First-principles data

hexagonal ZrPtGa (P-62m) by GGA-PBEsol (remark: not checked against measurements; the phonons aren't converged; the lattice has imaginary phonons at 295 K in one or more functionals) → a-axis ρ₀λ figure of merit in the constant-mean-free-path approximation 345 ×10⁻¹⁶ Ω m², product of bulk resistivity and electron mean free path for current along c, with constant mean free path 9.66 ×10⁻¹⁶ Ω m², product of bulk resistivity and electron mean free path, averaged over current directions, with constant mean free path 27.5 ×10⁻¹⁶ Ω m²
tetragonal Lu<sub>2</sub>Au<sub>2</sub>In (P4/mbm) by r2SCAN+SOC (remark: not checked against measurements; the phonons aren't converged; the lattice has imaginary phonons at 295 K in one or more functionals) → a-axis ρ₀λ figure of merit in the constant-mean-free-path approximation 31.0 ×10⁻¹⁶ Ω m², product of bulk resistivity and electron mean free path for current along c, with constant mean free path 9.01 ×10⁻¹⁶ Ω m², product of bulk resistivity and electron mean free path, averaged over current directions, with constant mean free path 17.1 ×10⁻¹⁶ Ω m²